Computed values

According to r2SCAN+D4, CdKRbTe2 in I-4m2, tetragonal has a formation energy per atom of -0.8 eV atom⁻¹.

According to PBEsol, Ni2PdCoN in P4/mmm, tetragonal has a volume per atom of 11 Å^3/atom.